Computed values

Q: What does r²SCAN give for the (10-11) rhombohedral YCo12B6 surface (space group R-3m, #166) (outermost layer half a plane of Y, subsurface 2 Co)?
A: The moment within spheres of topmost atoms (Co) is 1.36 μB.

Q: What does r2SCAN+U give for the (001) surface of Ba2VO4 (space group I4/mmm) (ending in BaO over VO2)?
A: The moment within spheres of topmost atoms (V) is 0.77 μB.

Q: What does r²SCAN give for the (011) surface of Co4Ni3 (space group Immm) (ending in half a plane of Ni over Ni and Co)?
A: The moment within spheres of topmost atoms (Ni) is 0.85 μB and the moment within spheres of topmost atoms (Co) is 2.06 μB.

Q: What does r2SCAN+U give for the (1 1 0) alpha-NiMoO4 surface (outermost layer 2 O, subsurface NiO)?
A: The moment within spheres of topmost atoms (Ni) is 1.69 μB.

Q: What does r2SCAN+rVV10 give for the (1 1 1) triclinic Na2Ir(OH)6 surface (space group P-1, #2) (outermost layer 3 H, subsurface 3 O)?
A: The moment within spheres of topmost atoms (Ir) is 0.49 μB.

Q: What does r²SCAN give for the (0 1 0) orthorhombic BaF3 surface (space group Pmmn, #59) (outermost layer F, subsurface BaF)?
A: The moment within spheres of topmost atoms (F) is 0.50 μB.

Q: What does r²SCAN give for the (10-11) surface of NbFe6Ge6 (space group P6/mmm) (ending in 2 Ge over 3 Fe)?
A: The moment within spheres of topmost atoms (Fe) is 2.77 μB.

Q: What does r²SCAN give for the (1 1 0) orthorhombic Cu2In2O5 surface (space group Pna2_1, #33) (outermost layer O, subsurface Cu, InO (out of In2O) and InO3)?
A: The moment within spheres of topmost atoms (Cu) is 0.61 μB.

Task: estimate the r²SCAN result for the (2 0 -1) monoclinic Cr5Se8 surface (space group C2/m, #12) (outermost layer Se, subsurface Cr, Se and Se).
Answer: moment within spheres of topmost atoms (Cr) 2.82 μB

Task: estimate the r²SCAN result for the (10-10) surface of Sc6FeSb2 (space group P-62m) (ending in Sc over Sb).
Answer: moment within spheres of topmost atoms (Fe) 2.33 μB

Task: estimate the r²SCAN result for the (210) surface of Zr4Fe4Si7 (space group I4/mmm) (ending in ZrSi2 over Si).
Answer: moment within spheres of topmost atoms (Fe) 2.36 μB

Task: estimate the r2SCAN+U result for the (1 0 -2) Tutton salt Cs2Cr(SO4)2·6H2O surface (outermost layer H, subsurface O, half a plane of H, half a plane of H, H and O).
Answer: moment within spheres of topmost atoms (Cr) 3.11 μB

Task: estimate the r²SCAN result for the (110) surface of Pr5GeSi2 (space group I4/mcm) (ending in half a plane of Pr2Ge2 over 2 Pr) (remark: 4f moments left out).
Answer: moment within spheres of topmost atoms (Pr) 0.16 μB

Q: What does r²SCAN give for the (110) surface of Ba2LuIrO6 (space group Fm-3m) (ending in 2 O over Ba2LuIrO2)?
A: The moment within spheres of topmost atoms (Ir) is 0.89 μB.

Task: estimate the r²SCAN result for the (10-10) trigonal TiCrAs2 surface (space group P-3m1, #164) (outermost layer As, subsurface Ti).
Answer: moment within spheres of topmost atoms (Cr) 3.18 μB

Task: estimate the r²SCAN result for the (111) surface of Sr2BiIrO6 (space group P21/c) (ending in O over O).
Answer: moment within spheres of topmost atoms (Ir) 0.82 μB